DFT results

Calculations on In₃Ga₂As₃Sb₂ (space group #160) with PET-OMat-S+D3(BJ) (machine-learned potential) yield a lowest optical phonon at the zone centre (negative if imaginary) of 26.43 cm⁻¹. Calculations on In2GaSe2S (space group Cm) with SevenNet-l3i5+D3(BJ) (machine-learned potential) yield a lowest optical phonon at the zone centre (negative if imaginary) of 32.54 cm⁻¹. With SevenNet-0 (machine-learned potential), we obtain for FeCoNi (space group #107) (remark: doubtful: it relaxed to a cell whose proportions differ from the given one's by over 8%) a lowest optical phonon at the zone centre (negative if imaginary) of 128.5 cm⁻¹. Calculations on NbNiSi (space group #131) with DFT (PBE) yield a lowest optical phonon at the zone centre (negative if imaginary) of 62.76 cm⁻¹. With DFT (PBEsol), we obtain for CoCu₂ (space group #139) a lowest optical phonon at the zone centre (negative if imaginary) of 154.7 cm⁻¹. With DFT (PBE), we obtain for SnGeSTe (space group Cm) a lowest optical phonon at the zone centre (negative if imaginary) of 63.47 cm⁻¹. With PET-OMAD-S (machine-learned potential), we obtain for ordered Sb₂Se₁.₅Te₁.₅ (space group #12) a lowest optical phonon at the zone centre (negative if imaginary) of 28.27 cm⁻¹. Calculations on Ga₂Te₂ClI (space group #10) with PET-MAD-S 1.6+D3(BJ) (machine-learned potential) yield a lowest optical phonon at the zone centre (negative if imaginary) of 12.83 cm⁻¹. With DFT (PBEsol), we obtain for ordered Mg₀.₅Zn₀.₅Se (space group #160) a lowest optical phonon at the zone centre (negative if imaginary) of 50.72 cm⁻¹. Calculations on Na₂CoSnO₄ (space group #12) with CHGNet 0.3.0 (machine-learned potential) yield a lowest optical phonon at the zone centre (negative if imaginary) of 102.8 cm⁻¹. Calculations on ScCu₃In₂O₆ (space group #12) with DFT (PBEsol) yield a lowest optical phonon at the zone centre (negative if imaginary) of 58.53 cm⁻¹. With SevenNet-l3i5 (machine-learned potential), we obtain for Nb2Cr2CN (space group P4mm) a lowest optical phonon at the zone centre (negative if imaginary) of -62.57 cm⁻¹. Calculations on Zr₃WRu₂Si₃ (space group #38) with PET-OMat-S (machine-learned potential) yield a lowest optical phonon at the zone centre (negative if imaginary) of 125.9 cm⁻¹. Calculations on ordered Mg₀.₈Zn₀.₂O (space group #87) with rigid-ion Morse (force field) yield a lowest optical phonon at the zone centre (negative if imaginary) of 199.5 cm⁻¹. Calculations on WPtPd (space group #44) with MACE-MPA-0 (machine-learned potential) yield a lowest optical phonon at the zone centre (negative if imaginary) of 104.7 cm⁻¹. Calculations on Al₂CTe (space group #160) with PET-MAD-S 1.6 (machine-learned potential) yield a lowest optical phonon at the zone centre (negative if imaginary) of 117.7 cm⁻¹. With SevenNet-0 (machine-learned potential), we obtain for IrCuAl4 (space group I422) a lowest optical phonon at the zone centre (negative if imaginary) of 80.63 cm⁻¹. Calculations on Ru₂RhCo₂ (space group #160) with PET-OMat-S (machine-learned potential) yield a lowest optical phonon at the zone centre (negative if imaginary) of 82.04 cm⁻¹. Calculations on Ti₂HfCN₂ (space group #44) with PET-OMat-S (machine-learned potential) yield a lowest optical phonon at the zone centre (negative if imaginary) of 178.1 cm⁻¹. Calculations on ordered W₀.₅Mo₀.₅N (space group #194) with PET-OMat-S (machine-learned potential) yield a lowest optical phonon at the zone centre (negative if imaginary) of 76.29 cm⁻¹. With PET-OMat-S (machine-learned potential), we obtain for Fe₃Co (space group #51) a lowest optical phonon at the zone centre (negative if imaginary) of 112.1 cm⁻¹. Calculations on Cd₂HgS₂Se (space group #156) with PET-OMat-S (machine-learned potential) yield a lowest optical phonon at the zone centre (negative if imaginary) of 26.95 cm⁻¹. Calculations on CdHgZn₃S₅ (space group #160) with PET-OMat-S (machine-learned potential) yield a lowest optical phonon at the zone centre (negative if imaginary) of 28.41 cm⁻¹. With DFT (PBEsol), we obtain for MgCdZn₂O₄ (space group #156) a lowest optical phonon at the zone centre (negative if imaginary) of 46.07 cm⁻¹. Calculations on Li₂AgCd (space group #216) with DFT (PBEsol) yield a lowest optical phonon at the zone centre (negative if imaginary) of 124.6 cm⁻¹. With PET-OMAD-S (machine-learned potential), we obtain for Hf₃NbN₄ (space group #12) a lowest optical phonon at the zone centre (negative if imaginary) of 73.90 cm⁻¹. Calculations on InGaSeTe (space group #156) with PBE+D3(BJ) yield a lowest optical phonon at the zone centre (negative if imaginary) of 19.16 cm⁻¹. With DFT (PBEsol), we obtain for Sc₃InAlN₅ (space group #107) (remark: doubtful) a lowest optical phonon at the zone centre (negative if imaginary) of -78.94 cm⁻¹. Calculations on EuIn₂Bi₂ (space group #164) with DFT (PBEsol) yield a lowest optical phonon at the zone centre (negative if imaginary) of 19.13 cm⁻¹. With DFT (PBEsol), we obtain for MnCoSb₄ (space group #10) a lowest optical phonon at the zone centre (negative if imaginary) of 87.96 cm⁻¹. Calculations on Ga₄AlP₂As₃ (space group #160) with PET-OMat-S+D3(BJ) (machine-learned potential) yield a lowest optical phonon at the zone centre (negative if imaginary) of 44.29 cm⁻¹. Calculations on Sc₂In₂AlN₅ (space group #12) with PET-OMat-S (machine-learned potential) yield a lowest optical phonon at the zone centre (negative if imaginary) of 105.2 cm⁻¹.